DFT results

ωB97M-V//r²SCAN+rVV10 predicts that the reaction O-H* + Ru(cymene)(chd) → O-Ru(chd)(cymene·H)* (Ru(cymene)(chd) = (1,3-cyclohexadiene)(p-cymene)ruthenium) at a full inhibitor layer of bis(dimethylamino)dimethylsilane (bound by SiMe2(NMe2)2 + H* → SiC4H12N* + C2H7N; 2.1 per nm²) on amorphous SiO2 with 4.1×10¹⁴ OH/cm² (1.45 nm² cell) (remark: not checked against measurements; from a constrained structure, not a true saddle; one patch of a glass that a learned potential made; the slab has a lower form) has a transition-state energy relative to the separated reactants of 1.27 eV, an activation barrier relative to the adsorbed state of 2.35 eV and an increase in TS energy caused by the inhibitor, relative to the uninhibited surface, each at its best site of 0.74 eV.
rev-vdW-DF2//r²SCAN+rVV10 gives the reaction HfCp(NMe2)3 → C11H22HfN3* + H* (by C-H scission; HfCp(NMe2)3 = (cyclopentadienyl)tris(dimethylamido)hafnium) at a full inhibitor layer of bis(dimethylamino)dimethylsilane (bound by SiMe2(NMe2)2 → SiC4H12N* + C2H6N*; 1.3 per nm²), less one molecule per cell, on clean W(110) (1.48 nm² cell) (remark: not checked against measurements; an unconfirmed saddle) a transition-state energy relative to the separated reactants of -1.31 eV, an activation barrier relative to the adsorbed state of 0.49 eV and an increase in TS energy caused by the inhibitor, relative to the uninhibited surface, each at its best site of 1.36 eV.
rev-vdW-DF2//r²SCAN+rVV10 predicts that the reaction RuO4 → RuO3* + O* at a full inhibitor layer of pyridine (bound by pyridine → pyridine*; 2.5 per nm²), less one molecule per cell, on clean Ru(0001) (1.57 nm² cell) (remark: not checked against measurements; from a constrained structure, not a true saddle; its electronic state is in doubt) has a transition-state energy relative to the separated reactants of -4.82 eV and an increase in TS energy caused by the inhibitor, relative to the uninhibited surface, each at its best site of -0.28 eV.
optB88-vdW//r²SCAN+rVV10 predicts that the reaction O-H* + MoOCl4 → O-MoOCl3* + HCl at a full inhibitor layer of (dimethylamino)trimethylsilane (bound by SiMe3(NMe2) + H* → SiC3H9* + C2H7N; 2.7 per nm²) on amorphous Al2O3 with 7.2 OH per nm² (1.11 nm² cell) (remark: not checked against measurements; one patch of a glass that a learned potential made; the slab has a lower form) has a transition-state energy relative to the separated reactants of 0.42 eV, an activation barrier relative to the adsorbed state of 1.34 eV, an increase in TS energy caused by the inhibitor, relative to the uninhibited surface, each at its best site of 1.62 eV, an energy change of reaction from isolated reactants to adsorbed products of 0.25 eV and a reaction energy including product desorption, relative to the separated reactants of 0.24 eV.
optB88-vdW//r²SCAN+rVV10 gives the reaction Ru(tmm)(CO)3 → Ru(tmm)(CO)2* + CO (Ru(tmm)(CO)3 = tricarbonyl(trimethylenemethane)ruthenium) at a full inhibitor layer of dichlorodimethylsilane (bound by SiMe2Cl2 + H* → SiC2H6Cl* + HCl; 2.6 per nm²), less one molecule per cell, on amorphous Si3N4 with 4.3 NH2 and 4.3 NH per nm² (1.16 nm² cell) (remark: not checked against measurements; an unconfirmed saddle; its edge-sharing tetrahedra may be unusually reactive; one patch of a glass that a learned potential made; the slab has a lower form) a transition-state energy relative to the separated reactants of 1.01 eV, an activation barrier relative to the adsorbed state of 1.81 eV and an increase in TS energy caused by the inhibitor, relative to the uninhibited surface, each at its best site of 0.30 eV.